DFT results

Q: What does DFT-r2SCAN give for YTi4Ru5 (space group No. 123)?
A: The unscreened Drude plasma frequency ħω_p is 4.19 eV, the minimum principal-axis bare plasma energy ħω_p,min is 3.39 eV, the ħω of the lowest plasmon is 11.04 eV, the opaque-surface solar absorptance α_sol is 43 %, the visible light transmittance of a 10 nm film is 12 % and the width of the hyperbolic frequency range is 0.00 eV.

Task: estimate the DFT-r2SCAN result for ScZr2 (space group No. 63).
Answer: unscreened Drude plasma frequency ħω_p 3.10 eV, ħω of the lowest plasmon 8.96 eV, −Re(ε)/Im(ε) at a wavelength of 633 nm 0.04, opaque-surface solar absorptance α_sol 40 %, visible light transmittance of a 10 nm film 18 % and width of the hyperbolic frequency range 0.00 eV